Task: estimate the r2SCAN meta-GGA result for Cd4ZnTe5 in Imm2 (-1% biaxial strain in the (001) plane).
Answer: strain energy E_s 1.052 meV/atom and mean in-plane stress σ_∥ (positive = tensile) -0.459 GPa

Q: What does DFT (PBE) give for zinc tin nitride (ZnSnN2) in R3m (+1.5% biaxial strain in the (11-20) plane)?
A: The strain energy E_s is 4.409 meV/atom and the mean in-plane stress σ_∥ (positive = tensile) is 3.446 GPa.

Q: What does PET-OMat-S (machine-learned potential) give for GeSi2C2Sn in Cm (-0.75% biaxial strain in the (100) plane)?
A: The strain energy E_s is 1.392 meV/atom and the mean in-plane stress σ_∥ (positive = tensile) is -1.966 GPa.

Q: What does PET-OMAD-S (machine-learned potential) give for SnSi2O6 in C2 (+2% uniaxial strain along [100], other dimensions held)?
A: The strain energy E_s is 0.860 meV/atom and the uniaxial tensile stress (negative in compression) is 0.957 GPa.

Q: What does DFT (PBEsol) give for ZrO2 in Pca21 (+2.4% uniaxial strain along [001], other dimensions held)?
A: The strain energy E_s is 6.949 meV/atom and the uniaxial tensile stress (negative in compression) is 8.755 GPa.

Task: estimate the DFT (PBEsol) result for Mo6SnS8 Chevrel phase (+1.6% biaxial strain in the (10-10) plane).
Answer: strain energy E_s 4.058 meV/atom and mean in-plane stress σ_∥ (positive = tensile) 2.281 GPa

Task: estimate the DFT (PBEsol) result for tetragonal barium titanate (+2% uniaxial strain along [100], other dimensions held).
Answer: strain energy E_s 4.507 meV/atom and uniaxial tensile stress (negative in compression) 5.517 GPa

Q: What does DFT (PBEsol) give for HgZnS2 in P3m1 (+6.75% shear strain between [1-100] and [11-20])?
A: The strain energy E_s is 6.388 meV/atom and the shear component of the stress tensor is 1.356 GPa.

Task: estimate the MACE-MPA-0 (machine-learned potential) result for KTlCr2F6 in Fm-3m (+3% biaxial strain in the (001) plane, other dimensions held) (remark: doubtful: this method may have relaxed the cell to another structure than the given one).
Answer: strain energy E_s -11.73 meV/atom and mean in-plane stress σ_∥ (positive = tensile) 2.828 GPa

Task: estimate the DFT (PBE) result for In6PAs4Sb in Pm (+1% biaxial strain in the (001) plane).
Answer: strain energy E_s 1.861 meV/atom and mean in-plane stress σ_∥ (positive = tensile) 0.979 GPa

Task: estimate the Tersoff (force field) result for wurtzite GaN in P63mc (+5.4% shear strain between [0001] and [11-20]).
Answer: strain energy E_s 8.485 meV/atom and shear component of the stress tensor 4.474 GPa

Q: What does SCAN give for zinc-blende CdTe in F-43m (-0.5% uniaxial strain along [001])?
A: The strain energy E_s is 0.098 meV/atom and the uniaxial tensile stress (negative in compression) is -0.125 GPa.

Task: estimate the MACE-MPA-0 (machine-learned potential) result for La2Mn3Ir3Ge4 in P2/m (-1.5% biaxial strain in the (001) plane).
Answer: strain energy E_s 5.029 meV/atom and mean in-plane stress σ_∥ (positive = tensile) -3.142 GPa

Task: estimate the DFT (PBEsol) result for ordered Ta1.5Nb0.5O5 in Amm2 (-0.8% biaxial strain in the (001) plane).
Answer: strain energy E_s 1.339 meV/atom and mean in-plane stress σ_∥ (positive = tensile) -1.323 GPa

Q: What does DFT (PBEsol) give for NaLaSn2O6 in I-42m (+2% biaxial strain in the (110) plane) (remark: doubtful)?
A: The strain energy E_s is 8.971 meV/atom.

Task: estimate the PET-OMAD-S (machine-learned potential) result for B3NP2 in P3m1 (+0.75% uniaxial strain along [11-20]).
Answer: strain energy E_s 0.460 meV/atom and uniaxial tensile stress (negative in compression) 2.149 GPa

Task: estimate the PET-OMat-S (machine-learned potential) result for Al4PAs2Sb in Pmm2 (+3% biaxial strain in the (001) plane, other dimensions held).
Answer: strain energy E_s 18.91 meV/atom and mean in-plane stress σ_∥ (positive = tensile) 3.888 GPa

Q: What does PET-MAD-S 1.6 (machine-learned potential) give for α-cesium chloride in Pm-3m (+0.75% biaxial strain in the (111) plane)?
A: The strain energy E_s is 0.848 meV/atom and the mean in-plane stress σ_∥ (positive = tensile) is 0.331 GPa.

Task: estimate the rigid-ion Morse (force field) result for Ba2SrTi3O9 in P4mm (-0.8% biaxial strain in the (001) plane) (remark: doubtful).
Answer: strain energy E_s 1.154 meV/atom and mean in-plane stress σ_∥ (positive = tensile) -1.867 GPa

Task: estimate the PET-OMAD-S (machine-learned potential) result for orthorhombic platinum silicide in Pnma (+1.6% uniaxial strain along [001]).
Answer: strain energy E_s 2.357 meV/atom and uniaxial tensile stress (negative in compression) 3.111 GPa

Task: estimate the DFT (PBEsol) result for CaCu5 in P6/mmm (+1.5% biaxial strain in the (0001) plane) (remark: doubtful).
Answer: strain energy E_s 2.086 meV/atom

Task: estimate the SCAN result for zinc-blende ZnTe (+1.5% biaxial strain in the (001) plane).
Answer: strain energy E_s 2.536 meV/atom and mean in-plane stress σ_∥ (positive = tensile) 1.007 GPa

Q: What does DFT (PBE) give for an ultrathin sheet of lead chloride (PbCl2) (-0.5% uniaxial strain along a shortest lattice vector)?
A: The strain energy E_s is 0.076 meV/atom and the σ_2D (uniaxial, tensile positive) is -0.090 N/m.

Task: estimate the DFT (PBE) result for Li2FeCoP2 in P-4m2 (-1% biaxial strain in the (001) plane).
Answer: strain energy E_s 2.144 meV/atom and mean in-plane stress σ_∥ (positive = tensile) -2.474 GPa

Task: estimate the CHGNet 0.3.0 (machine-learned potential) result for NaY2Zn8In in Pmm2 (+0.8% uniaxial strain along [001]).
Answer: strain energy E_s 0.118 meV/atom and uniaxial tensile stress (negative in compression) 0.228 GPa

Task: estimate the EAM (force field) result for PtPdAu6 in P4/mmm (-1.2% biaxial strain in the (001) plane).
Answer: strain energy E_s 1.524 meV/atom and mean in-plane stress σ_∥ (positive = tensile) -1.278 GPa

Task: estimate the MEAM (force field) result for PtNi5 in P2/m (+1.5% uniaxial strain along [010]).
Answer: strain energy E_s 2.130 meV/atom and uniaxial tensile stress (negative in compression) 3.737 GPa

Q: What does MACE-MPA-0+D3(BJ) (machine-learned potential) give for BaAg2SnSe4 in I222 (+3% uniaxial strain along [001])?
A: The strain energy E_s is 2.319 meV/atom and the uniaxial tensile stress (negative in compression) is 0.908 GPa.

Q: What does DFT (PBEsol) give for GeSiN2O in P2_1 (-1.5% biaxial strain in the (010) plane)?
A: The strain energy E_s is 4.715 meV/atom and the mean in-plane stress σ_∥ (positive = tensile) is -3.523 GPa.

Task: estimate the DFT (PBEsol) result for HfSi2O6 in C222 (-2.4% biaxial strain in the (100) plane).
Answer: strain energy E_s 9.491 meV/atom and mean in-plane stress σ_∥ (positive = tensile) -3.445 GPa

Q: What does PET-MAD-S 1.6+D3(BJ) (machine-learned potential) give for Si3As4 in P31c (-1.2% biaxial strain in the (0001) plane)?
A: The strain energy E_s is 2.391 meV/atom and the mean in-plane stress σ_∥ (positive = tensile) is -1.424 GPa.

Task: estimate the PET-OMat-S (machine-learned potential) result for Li6CS in P-6m2 (+3% biaxial strain in the (0001) plane).
Answer: strain energy E_s 7.578 meV/atom and mean in-plane stress σ_∥ (positive = tensile) 3.096 GPa